## O2Ti in Fm-3m, on the lattice of HfO2
PBE results
K0: 134 GPa
experimental value: unstrained O2Ti (phase not stated): bulk modulus 214 GPa (adiabatic)

## NiS3Sb in C2/m
rVV10 results
K0: 61 GPa

## Cd4HgSe5 in I-4
PBEsol results
K0: 52 GPa

## AlCuHf in F-43m
PET-OMat-S (machine-learned potential) results
K0: 112 GPa